Simulation summary

Formula  Space group  Method  Remark  Result
K3ScCl6  P21/c  r2SCAN+rVV10  -  D_calc 2.19 g/cm³; decomposition energy ΔE_d (compound minus competing phases) 14 meV atom⁻¹; energy of cohesion 3.91 eV per atom
As4Te3  R-3m, rhombohedral  r2SCAN+rVV10  -  D_calc 6.30 g/cm³; decomposition energy ΔE_d (compound minus competing phases) 51 meV atom⁻¹; energy of cohesion 2.78 eV per atom; density of states at the Fermi level 0.05 per eV per atom
CaNi2Pb  P4mm, tetragonal  DFT-r2SCAN  -  volume 19.9 A^3/atom
EuAuGe  P6_3/mmc, hexagonal  DFT-r2SCAN  -  magnetization M 0.00 μB/atom
Sr2FeInO5  Ima2, orthorhombic  DFT-r2SCAN  -  E_f -2.38 eV per atom
Ba2SrSnN  P4/mmm, tetragonal  DFT-PBEsol  -  volume 30.8 A^3/atom
NaCr2O4  C2/m  DFT-PBE  -  decomposition energy ΔE_d (compound minus competing phases) 37 meV atom⁻¹; energy of cohesion 5.04 eV per atom; density of states at the Fermi level 0.38 per eV per atom
TiVO4  Cmmm  DFT-r2SCAN  the magnetic order is undecided  largest site-resolved magnetic moment 0.82 Bohr magnetons; J_s 0.19 T; absolute DOS spin polarization at E_F 100 %; magnetic energy difference ΔE = E_other − E_FM (lowest-energy other order) 1 meV per magnetic atom
KZnCrO3  R3m, rhombohedral  DFT-r2SCAN  the magnetic order is undecided  magnetization M 0.00 μB/atom
MgBrF  Cm  r2SCAN+rVV10  -  E_f -2.53 eV per atom
Li2AgNbO4  Pmn2_1, orthorhombic  DFT-r2SCAN  -  bulk modulus B 66 GPa
Th3U2Pd2Pt13  C2/m  r2SCAN+rVV10  the magnetic order is undecided  largest site-resolved magnetic moment 2.10 Bohr magnetons; J_s 0.16 T; absolute DOS spin polarization at E_F 76 %; magnetic energy difference ΔE = E_other − E_FM (lowest-energy other order) 1 meV per magnetic atom
ZnMn2GeN4  I-42m  DFT-r2SCAN  -  magnetic energy difference ΔE = E_other − E_FM (lowest-energy other order) 14 meV per magnetic atom
YAl2  Fd-3m  DFT-r2SCAN  -  shear modulus G 68.5 GPa; E-modulus 162 GPa
KMn4AsSe3  I-4m2, tetragonal  DFT-r2SCAN  -  D_calc 3.84 g/cm³; energy of cohesion 3.59 eV per atom
K3TaS4  I-43m, cubic  DFT-r2SCAN  -  calculated band gap E_g 2.88 eV